formula  system  functional  remark  result
am-InGaZnO₄  In atom (bonded to 6 O; 3.17 Å from the defect) at an O vacancy (charge +2; the missing O was bonded to 1 In and 3 Zn; nearest metals Zn at 2.0 Å, Zn at 2.1 Å, In at 2.3 Å, Zn at 2.6 Å and In at 3.2 Å)  HSE06 on r2SCAN geometries  such values missed their lab check, which had only other elements; a learned potential made the glass  quadrupole coupling C_Q of ¹¹⁵In -140 MHz
a-InGaZnO (In:Ga:Zn = 4:2:3)  In atom (bonded to 5 O; 3.19 Å from the defect) at an O vacancy holding one H (charge -1; as H on metal; the missing O was bonded to 2 In and 1 Ga; nearest metals Ga at 1.7 Å, In at 2.1 Å, Zn at 2.7 Å, In at 3.4 Å and Zn at 3.5 Å)  DFT-r2SCAN  such values missed their lab check, which had only other elements; a learned potential made the glass; it may ionize in a larger cell; metals trap two of the electrons, and in HSE06 such forms are almost never as stable as charge +1; includes a lasting rearrangement of the glass  quadrupole coupling C_Q of ¹¹⁵In 216 MHz; field-gradient asymmetry η 0.63